Crystal, System, Theory, Remark, Result
"octafluorocyclobutane adsorbed on bare α-quartz SiO2(0001), closed by siloxane bridges", "coverage 0.70 per nm², intact", r²SCAN+rVV10, -, shortest nonbonded distance from F of the adsorbed species to Si of the substrate surface 3.13 Å
"CH3F adsorbed on bare CoSi2(111), ending in a Si-Co-Si trilayer", "coverage 0.91 per nm², intact", r²SCAN+rVV10, -, shortest nonbonded distance from F of the adsorbed species to Si of the substrate surface 2.83 Å; largest-magnitude change in C-F bond length on adsorption (signed) 0.012 Å; largest-magnitude change in C-H bond length on adsorption (signed) -0.001 Å
Si(100)-(2×1) with one H on each dimer atom and adsorbed NF3, "coverage 0.85 per nm², intact", r²SCAN+rVV10, "at best metastable, as a reacted form is lower in r2SCAN+rVV10", shortest nonbonded distance from F of the adsorbed species to Si of the substrate surface 3.44 Å; largest-magnitude change in F-N bond length on adsorption (signed) 0.010 Å